Simulation summary

Calculations on the Co_Cr defect (site 2 of 2) in Cr2WMoC4 (space group Pmm2, no. 25) (1 in 8) with r²SCAN yield a near-Fermi-level density of states (DOS, window half-width ≈ 0.4 eV) of 0.321 states/eV per atom.
Calculations on the (10-10) surface of YAu4Zn3 (space group R-3m) (6.4 Å film) with LDA yield a near-Fermi-level density of states (DOS, window half-width ≈ 0.2 eV) of 0.407 states/eV per atom.
Calculations on the neutral V_La defect in La2GaSb4 (space group P-4m2, no. 115) (28-atom cell) with r²SCAN yield a mean radial shift ⟨Δr⟩ of the defect's first neighbours (negative if inward) of -0.056 Å and a largest atomic shift in the host crystal of 0.142 Å.
Calculations on the Al_Pd defect in Pd2B (space group Pnnm, no. 58) (1 in 16) with HSE yield a near-Fermi-level density of states (DOS, window half-width ≈ 0.4 eV) of 0.189 states/eV per atom.
With optPBE-vdW, we obtain for ZrMoHfTaC2N2 (space group C2/m, no. 12) (remark: doubtful: it includes the strain energy of another functional's geometry) a ΔEf of -1.04 eV/atom.
With HSE, we obtain for the Ag_Sr defect (8-fold site) in Sr2B2S5 (space group P1, no. 1) (1 in 8) a substitutional energy of 5.60 eV.
With GGA-PBEsol, we obtain for the neutral V_Ni defect (site 2 of 4) in Ni4AuAgIn6 (space group P2/m, no. 10) (36-atom cell, from the pure elements) a formation energy E_f of 0.94 eV.
With PET-OMAD-S (machine-learned potential), we obtain for MgHgTe2 (space group I-42d, no. 122) (remark: without LO-TO splitting) a highest-frequency Γ mode without LO–TO splitting of 246 1/cm.
With r²SCAN, we obtain for the (0001) surface of Ir3Al4 (space group R-3m) (6.7 Å film) a mean nearest-neighbour distance of 2.519 Å, a distance between the top and bottom atomic planes of the slab of 5.038 Å and a shortest interatomic distance of 2.519 Å.
With BEEF-vdW, we obtain for a neutral Sr vacancy in Sr2ZnGa3Al4 (space group P-4m2) (40-atom cell, from the pure elements) (remark: doubtful: it includes the strain energy of another functional's geometry) a formation energy E_f of 2.71 eV.
Calculations on Sr2Ir3CuGe4 (space group C222, no. 21) with r²SCAN yield a cell length a of 6.095 Å, a unit-cell parameter b of 6.140 Å and a c lattice constant of 10.10 Å.
With r2SCAN+SOC, we obtain for the K_Sr defect in BaSrPtZn (space group R3m, no. 160) (1 in 7) (remark: doubtful: it includes the strain energy of another functional's geometry) a substitutional energy of 0.89 eV.
Calculations on the Sb_Se defect (site 3 of 3) in Sr4SSe3 (space group P2/c, no. 13) (1 in 12) with GGA-PBEsol (remark: doubtful: the moment doesn't fit the electron count, so bands are partly filled on this k-mesh) yield a M_tot per cell of 0.711 μB and a max. atomic spin moment ms of 0.323 μB.
Calculations on a neutral Ca vacancy in a sheet of Sr2CaI6 (45-atom cell) with LDA yield a CBM depth below vacuum of 6.04 eV.
With MS-B86bl, we obtain for the neutral Mg_i defect in BaMg11Zn (space group C2/m, no. 12) (52-atom cell) a near-Fermi-level density of states (DOS, window half-width ≈ 0.4 eV) of 0.422 states/eV per atom.
With GGA-PBEsol, we obtain for Y2OsNiSi3Ge (space group Pm, no. 6) a near-Fermi-level density of states (DOS, window half-width ≈ 0.4 eV) of 0.470 states/eV per atom and an energy of mixing ΔE_mix (reference states: Y2OsNiGe4 and Y2OsNiSi4, both in space group Amm2) of -27.07 meV atom⁻¹.